DFT results

* trigonal HfTaNbC3 [P3m1, No. 156], neutral vacancy on the Hf sublattice (V_Hf), 24-atom supercell, referenced to the pure elements: PBEsol formation energy E_f 6.76 eV
* monoclinic PtPdSi2 [P21/m, No. 11], neutral Pd antisite on the Si site (Pd_Si) (site 2 of 2), -3% biaxial strain in the (010) plane of the ordered structure, 32-atom supercell, referenced to the pure elements: PBEsol formation energy E_f 1.14 eV
* tetragonal Sc3InN4 [I4/mmm, No. 139], neutral In antisite on the Sc site (In_Sc) (site 2 of 2), 32-atom supercell, referenced to the pure elements: SevenNet-0 (machine-learned potential) formation energy E_f 4.63 eV
* zinc-blende InSb [F-43m], neutral In-on-Sb antisite, 32-atom cell, Sb-rich: PBEsol (remark: doubtful: it includes the strain energy of another functional's geometry) formation energy E_f 1.28 eV
* Ga2AlN3 [I-4m2], neutral Al vacancy, 30-atom cell, from the pure elements: SevenNet-0+D3(BJ) (machine-learned potential) formation energy E_f 9.84 eV
* trigonal SnGe3Si8 [P3m1, No. 156], neutral Ge antisite on the Si site (Ge_Si) (site 3 of 8), 36-atom supercell, referenced to the pure elements: r2SCAN (remark: doubtful: it includes the strain energy of another functional's geometry) formation energy E_f -0.07 eV
* YAlSi [Cmcm], neutral Al-on-Y antisite, 36-atom cell, from the pure elements: PBEsol formation energy E_f 3.05 eV
* cubic Zr3TiC4 [Pm-3m, No. 221], neutral vacancy on the Zr sublattice (V_Zr), 32-atom supercell, referenced to the pure elements: r2SCAN formation energy E_f 9.46 eV